DFT-r2SCAN run on Mg3Hg2STe3Se (Pm) finished: mixing energy relative to Hg2Mg3SSe4 and Hg2Mg3STe4 in the R3m structure = -2.882 meV/atom